Computed values

We ran MACE-MPA-0 (machine-learned potential) on tetragonal Co1 Mo1 Ni1 Si6 (space group I4mm, No. 107) and found that its bulk modulus is 162 GPa.